PBE+D3(BJ) predicts that neutral Si_In in thortveitite-type In2O7Si2 (33-atom cell) has a computed largest E_g near the Fermi energy of 2.256 eV and a computed highest occupied to lowest unoccupied eigenvalue gap of 0.000 eV.